Calculated properties

| crystal | system | functional | remark | removal energy (at the easiest site found, with any ligands taken from the surface) [eV] |
|---|---|---|---|---|
| H/4H-SiC(112̄0) at 7.5 H per nm², starting from the bare surface | removal of one surface atom as SiH(g), 1.07 nm² cell | RPBE//r²SCAN+rVV10 | not checked against measurements; an upper bound | 7.09 |
| structurally rearranged amorphous SiO₂ carrying free OH groups after adsorbing 0.7 HF molecules per square nanometer | removal of one surface atom as H2O(g), 1.45 nm² cell | HSE06//r²SCAN+rVV10 | not checked against measurements; a rebuilt layer, which a real surface needn't reach; an upper bound; one patch of a glass that a learned potential made | 4.88 |
| (2×2)-O/Ir(111) (¼ ML, fcc hollow) after adsorption of 23.6 F per nm² | removal of one surface atom as IrF4(g), 1.02 nm² cell | r²SCAN+rVV10 | not checked against measurements; a rebuilt layer, which a real surface needn't reach; an upper bound | 0.94 |
| initially bare Si₀.₅Ge₀.₅(100)-p(2×2) with buckled dimers after adsorption of 13.1 H per nm² | removal of one surface atom as SiH4(g), 1.23 nm² cell | RPBE//r²SCAN+rVV10 | not checked against measurements; a rebuilt layer, which a real surface needn't reach; an upper bound; one random arrangement of the alloy | -0.24 |
| I-exchanged Si(110):H (one H per top Si atom) with 9.6 H per nm² converted to I | removal of one surface atom as SiI2(g), 1.25 nm² cell | RPBE//r²SCAN+rVV10 | not checked against measurements; a rebuilt layer, which a real surface needn't reach; an upper bound | 0.83 |
| initially bare tetragonal SrTiO3(001), SrO-ended, after replacing 7.4 O per nm² by 2 Cl each | removal of one surface atom as TiCl4(g), 1.21 nm² cell | r²SCAN+rVV10 | not checked against measurements; a rebuilt layer, which a real surface needn't reach; an upper bound | 5.05 |
| initially bare diamond(100), with symmetric dimers (2×1), after adsorbing 4.0 Cl per nm² | removal of one surface atom as CCl4(g), 1.01 nm² cell | r²SCAN+rVV10 | not checked against measurements; an upper bound; its electronic state is in doubt; r2SCAN+rVV10's magnetism here may be an artefact | 10.23 |
| AlN(0001) with 75% of the surface Al atoms terminated by NH₂ and 25% by NH₃, after adsorption of 4.0 HCl/nm² | removal of one surface atom as NH3(g), 1.00 nm² cell | RPBE//r²SCAN+rVV10 | not checked against measurements; an upper bound; the polar slab has an unscreened field | 0.12 |
| GaN(101̄0) (one OH per top Ga, one H per top N) after HF adsorption of 8.1 nm⁻² | removal of one surface atom as GaF3(g), 0.99 nm² cell | r²SCAN+rVV10 | not checked against measurements; a rebuilt layer, which a real surface needn't reach; an upper bound | 4.59 |
| initially bare α-Al2O3(1-102), after adsorbing 4.1 HBr per nm² | removal of one surface atom as AlBr3(g), 1.22 nm² cell | HSE06//r²SCAN+rVV10 | not checked against measurements; an upper bound | 5.29 |
| C54-type TiSi₂(001), clean and reconstructed, after N adsorption at 15.3 nm⁻² | removal of one surface atom as Ti(g), 1.57 nm² cell | RPBE//r²SCAN+rVV10 | not checked against measurements; a rebuilt layer, which a real surface needn't reach; an upper bound | 7.07 |
| Cl-passivated Ge(111) slab, one Cl per top Ge atom, with 1.6 Cl per square nanometre adsorbed on it | removal of one surface atom as GeCl(g), 1.25 nm² cell | r²SCAN+rVV10 | not checked against measurements; a rebuilt layer, which a real surface needn't reach; an upper bound | 3.86 |